Simulation summary

## MgTi5N6 in C2/m, Zr-for-Ti substitution (site 3 of 3), 1/15 substitution
HSE06 results
density of states within about 0.4 eV of the Fermi level: 0.240 states/eV per atom